reaction Sc(Me-amd)Cp2* → Sc(Me-amd)(Cp)* + (Cp)* on Al/Sc-terminated Al3Sc(111), Me-amd: N,N'-dimethylacetamidinate by harmonic transition-state theory on optB88-vdW//rev-vdW-DF2 (remark: the same calculation in rev-vdW-DF2 missed its lab check on barriers; no saddle, as the path falls straight to the products) → base-10 logarithm of the forward reaction rate constant in s⁻¹ at 200 °C 9.7, base-10 logarithm of the forward reaction rate constant in s⁻¹ at 300 °C 9.9, base-10 logarithm of the forward reaction rate constant in s⁻¹ at 400 °C 10.0, 300 °C reverse rate constant per site at unit coverages, log10(k/s⁻¹) 0.1, log10 of the fraction of gas-phase collisions with the surface that lead to reaction at 300 °C 0.0